gas-phase ligand exchange Cu(iPr-amd) + SiH2Cl2 → CuCl + SiH2ClN(C(CH3)(NCH(CH3)2))(CH(CH3)2), iPr-amd: N,N'-diisopropylacetamidinate by ωB97M-V//ωB97X-D3(BJ) (remark: not checked against measurements) → molar Gibbs energy change on reaction at 400 °C and a pressure of 1 bar -40.3 kJ/mol